Calculated properties

ThSi2 (P6/mmm) by RPBE (remark: +1.83 eV on another face) -> difference in energy of adsorption (H minus Cl) at the GGA-RPBE level 1.58 eV